DFT results

Q: What does PBEsol give for substitutional beryllium on the gallium site in tetragonal As₅Ga₄In (I4̄) (dopant: Be, 8.33%)?
A: The lattice constant a is 9.043 Å, the lattice constant c is 5.677 Å, the mean distance from the doped site to its 4 nearest neighbours is 2.268 Å and the change in volume per atom is -2.008 %.

Task: estimate the r²SCAN result for substitutional antimony on the tin site (next to 6 Se) in trigonal SSeSn (P3m1) (dopant: Sb, 25%).
Answer: theoretical gap between filled and empty levels 0.000 eV

Q: What does WC give for orthorhombic CGeSi₂(100) (Pmn2₁) (3.4-Å-thick slab) (remark: doubtful: it includes the strain energy of another functional's geometry)?
A: The surface energy is 1.03 J/m².

Q: What does r2SCAN+D3(BJ)-ATM+SOC give for substitutional hafnium on the scandium site in cubic Ir₇Sc₄Si₆ (Im3̄m) (1/8 substitution)?
A: The density of states within about 0.4 eV of the Fermi level is 0.410 states/eV per atom.